Calculated properties

## tetragonal LaScAg₂F₈ (I4/mmm, no. 139)
DFT (LDA) results
remark: doubtful: it includes the strain energy of another functional's geometry
mixing enthalpy with respect to P4/mmm LaAgF₄ and P4/mmm ScAgF₄: 11.64 meV per atom